Cs2KMoF6 (Fm-3m): calculated and measured properties

### Density
| source | value | notes |
|---|---|---|
| DFT (r2SCAN) | 4.39 g/cm³ | calculated |
| hybrid DFT (HSE06) | 4.278 g/cm³ | calculated |
| r²SCAN+U | 4.36 g/cm³ | calculated |
| DFT (PBE) | 4.17 g/cm³ | calculated |
| expt. | 4.32 g/cm³ | elpasolite, powder |

### Lattice constant a
| source | value | notes |
|---|---|---|
| DFT (r2SCAN) | 9.198 Å | calculated |
| hybrid DFT (HSE06) | 9.281 Å | calculated |
| expt. | 9.21 Å | elpasolite, powder diffraction |